DFT results

compound  system  functional  remark  result
α-cristobalite SiO2(101) slab with single (Q3) silanols at a coverage of 4.9 nm⁻²  C atom (in C16H41HfN4; bonded to 2 H, N and C; one of 8 alike) of reacted Hf(NEt2)4 (turned into C16H41HfN4 (with H from the slab, on O)), adsorbed at an areal density of 0.61/nm²  r2SCAN on r2SCAN+rVV10 geometries  other products may be lower  atoms-in-molecules (AIM) charge on C in the ground state 0.41 e; q_Bader(C) with the core hole (hole charge included) -0.73 e; ΔN_Bader of the adsorbate (core-hole state minus ground state, overestimates charge transfer) 0.06; spread of the C 1s initial-state shifts across like atoms (highest minus lowest) 0.90 eV
bare (0001)-oriented ruthenium surface  C atom (in C14H16Ru; bonded to 2 C and Ru, and to Ru of the surface) of reacted Ru(EtCp)2 (split into C14H16Ru (on Ru) and 2 × H (on Ru)), adsorbed at an areal density of 0.99/nm²  r2SCAN on r2SCAN+rVV10 geometries  other products may be lower  atoms-in-molecules (AIM) charge on C in the ground state -0.19 e; q_Bader(C) with the core hole (hole charge included) -1.07 e; ΔN_Bader of the adsorbate (core-hole state minus ground state, overestimates charge transfer) 0.81
F-terminated m-HfO2(-111) (18.3 F nm⁻²)  C atom (bonded to H and 2 O) of intact adsorbed HCOOH, adsorbed at an areal density of 0.76/nm²  r2SCAN on r2SCAN+rVV10 geometries  the surface is metastable, as it has a lower form; a bond of the surface opens  atoms-in-molecules (AIM) charge on C in the ground state 1.66 e
pristine p(2×2)-reconstructed Si(100) with buckled dimers  C atom (in C4H10N; bonded to 2 H, N and C; one of 2 alike) of reacted SiH3(NEt2) (split into SiH3 (on Si) and C4H10N (on Si)), adsorbed at an areal density of 0.85/nm²  r2SCAN on r2SCAN+rVV10 geometries  other products may be lower  atoms-in-molecules (AIM) charge on C in the ground state 0.48 e; q_Bader(C) with the core hole (hole charge included) -0.73 e; ΔN_Bader of the adsorbate (core-hole state minus ground state, overestimates charge transfer) 0.14
Ir(111), with a quarter layer of O in fcc hollows (2×2)  C atom (in C3H9Si; bonded to 3 H and Si; one of 3 alike) of reacted SiHMe3 (split into C3H9Si (on O) and H (on O)), coverage 0.98 per nm²  r2SCAN on r2SCAN+rVV10 geometries  other products may be lower  atoms-in-molecules (AIM) charge on C in the ground state -0.76 e; q_Bader(C) with the core hole (hole charge included) -1.44 e; ΔN_Bader of the adsorbate (core-hole state minus ground state, overestimates charge transfer) 0.24; spread of the C 1s initial-state shifts across like atoms (highest minus lowest) 0.19 eV
bare amorphous InGaZnO4  C atom (in C4H10Al; bonded to 2 H, C and Al; C-C 1.53 Å, C-Al 1.97 Å) of reacted AlEt3 (split into C4H10Al (on O) and C2H5 (on Ga)), coverage 0.86 per nm²  r2SCAN on r2SCAN+rVV10 geometries  one small patch, and a learned potential made the glass; other products may be lower  atoms-in-molecules (AIM) charge on C in the ground state -0.68 e; q_Bader(C) with the core hole (hole charge included) -1.31 e; ΔN_Bader of the adsorbate (core-hole state minus ground state, overestimates charge transfer) 0.13
bare (110)-oriented molybdenum surface  C atom (in C4F4; bonded to F and 2 C, and to Mo of the surface) of reacted hexafluorobutadiene (split into C4F4 (on Mo) and 2 × F (on Mo)), adsorbed at an areal density of 0.89/nm²  r2SCAN on r2SCAN+rVV10 geometries  other products may be lower  atoms-in-molecules (AIM) charge on C in the ground state 0.41 e; q_Bader(C) with the core hole (hole charge included) -0.58 e; ΔN_Bader of the adsorbate (core-hole state minus ground state, overestimates charge transfer) 0.90
hydroxylated alpha-phase Al2O3 (0001) with 15.3 × 10¹⁴ bridging OH groups per cm²  C atom (in C4H10Al; bonded to 3 H and C; one of 2 alike) of the adsorbed product of the step O-H* + AlEt3 → O-AlEt2* + C2H6, adsorbed at an areal density of 0.73/nm²  r2SCAN on r2SCAN+rVV10 geometries  the product may have lower forms  atoms-in-molecules (AIM) charge on C in the ground state 0.07 e; q_Bader(C) with the core hole (hole charge included) -1.09 e; ΔN_Bader of the adsorbate (core-hole state minus ground state, overestimates charge transfer) 0.08; spread of the C 1s initial-state shifts across like atoms (highest minus lowest) 0.07 eV